Calculated properties

Crystal	Symmetry	Case	Theory	Remark	Result
AlB5N5P	#156	-	GFN1-xTB (tight binding)	-	density of states within about 0.4 eV of the Fermi energy 0.279 states/eV per atom
elemental silicon	#63	-	optB88-vdW	doubtful: the k-mesh, or the interpolation on it, may be too coarse	density of states within about 0.4 eV of the Fermi energy 0.445 states/eV per atom
Ta3HfC2	#194	constrained to the Ta3AlC2 lattice	AM05	-	density of states within about 0.4 eV of the Fermi energy 0.547 states/eV per atom
TiSSe	#187	P-6m2 chemical order, 0% hetero-pairs	rev-vdW-DF2	-	density of states within about 0.4 eV of the Fermi energy 0.402 states/eV per atom
Ta5VN6	P-62m	-	rSCAN	-	density of states within about 0.4 eV of the Fermi energy 0.141 states/eV per atom
HfNb3S8	#10	-	PBE	-	density of states within about 0.4 eV of the Fermi energy 0.448 states/eV per atom
WRu3O8	#47	-0.5% isotropic strain within the (001) plane	TPSS	-	density of states within about 0.4 eV of the Fermi energy 0.710 states/eV per atom
Mo3ReS8	P-6m2	-1.5% uniaxial strain along [1-100]	PBE+D3(BJ)	-	density of states within about 0.4 eV of the Fermi energy 0.246 states/eV per atom; ΔE vs. the undeformed cell 2.206 meV per atom; tension-positive uniaxial stress -2.809 GPa
Fe7Co6Ni	P2/m	-	revPBE	-	density of states within about 0.4 eV of the Fermi energy 0.753 states/eV per atom; spin polarization P close to the Fermi level -62.38 %; largest on-site spin moment 2.803 μ_B
WSnS4	Pmma	+0.5% uniaxial strain along [010]	r2SCAN+rVV10	doubtful: it relaxed to a cell whose proportions differ from the given one's by over 8%	density of states within about 0.4 eV of the Fermi energy 0.287 states/eV per atom; ΔE vs. the undeformed cell 0.201 meV per atom; tension-positive uniaxial stress 0.732 GPa
HfZrH4	Fd-3m	-	PBE	-	density of states within about 0.4 eV of the Fermi energy 0.348 states/eV per atom
La4Mn3FeSi4	Pmm2	-	WC	-	density of states within about 0.4 eV of the Fermi energy 0.843 states/eV per atom; spin polarization P close to the Fermi level -37.04 %; largest on-site spin moment 1.956 μ_B